Computed values

* LiGeSbSe3 [P3m1]: r2SCAN+rVV10 calculated band gap 0.78 eV
* chalcopyrite MgSiAs2 [I-42d]: AMSET without the carriers' screening of phonons (r2SCAN's bands fitted to HSE06's, with spin-orbit coupling) POP share of the total hole scattering rate at 600 K (pure crystal) 92 %, AMSET p-type PF_best/PF_worst at 600 K and the optimal doping for the best axis 1.2, peak thermoelectric power factor (PF) for holes along the most favorable axis calculated with AMSET at 600 K 19.8 μW/(cm K²), AMSET electrical conductivity at 600 K for a hole concentration of 10¹⁹ cm⁻³ 63 S/cm, AMSET carrier mobility at a p-type doping level of 10¹⁹ cm⁻³ and T = 600 K 39 cm² V⁻¹ s⁻¹
* Fe7Co4Ga [P4/mmm]: r2SCAN theoretical density 8.36 g/cm³, decomposition energy ΔEd (compound minus competing phases) 20 meV atom⁻¹, cohesive energy 4.70 eV/atom, DOS at EF 0.35 per eV per atom
* BaNd2NiO5 [Immm]: r2SCAN ΔE (1st peak − 1st inflection point) 4.4 eV
* Mn2Ga2Ge [C2/m]: r2SCAN maximum local moment m_max 3.08 μ_B, saturation magnetisation μ_0M_s 0.00 T, absolute value of the spin polarization at EF 0.00 %, ferromagnetic stabilization energy relative to the lowest competing magnetic order -34 meV per magnetic atom
* V13Re2 (010) [P-1]: r2SCAN γ_surf 2.88 J/m²
* Tb2CI2 [P-3m1]: HSE06 (remark: 4f levels left out) calculated band gap 0.97 eV
* Ca(N3)2 [Fddd]: r2SCAN+rVV10 magnetic moment per atom 0.00 μB/atom
* CaAl2S4 [R-3m]: ensemble Monte Carlo (on r2SCAN's valleys corrected by HSE06) (remark: still rising where the simulation ends) maximum of the electron velocity–field curve 1.364 10⁷ cm/s
* HfAu [P4/nmm]: PBEsol ΔEf -0.57 eV/atom
* LuMoO4 [C2/c]: Boltzmann equation in the hybrid HSE06 wave-like tunneling fraction of κL at 300 K from the Boltzmann transport equation with HSE06 6.42 %, mean ratio of phonon linewidth to phonon frequency at 300 K from the Boltzmann equation with HSE06 force constants 2.19 %
* SbCl5 [P63/mmc]: HSE06 calculated minimum direct energy gap 2.91 eV